DFT results

Formula & Case & Method & PKA kinetic energy at t = 77.58 fs [eV] & PKA kinetic energy at t = 113.13 fs [eV] & PKA kinetic energy at t = 173.32 fs [eV] & PKA kinetic energy at t = 257.43 fs [eV] & PKA kinetic energy at t = 384.93 fs [eV] & PKA kinetic energy at t = 579.93 fs [eV] \\
\hline
Sb2Te3 & recoiling Sb atom, tetradymite structure, bonded to 6 Te, 140-atom cell at 0 K, at r2SCAN+rVV10's lattice, kicked about 3° off the line of one of its bonds, away from that neighbour, 3° from pointing at a bonded neighbour, 127° from the c axis, on a line that passes 0.2 Å from the Te atom 3.2 Å ahead, one trajectory after a recoil of 22.6 eV & r2SCAN molecular dynamics & 0.45 & 0.45 & 0.46 & 0.17 & 0.13 & 0.09 \\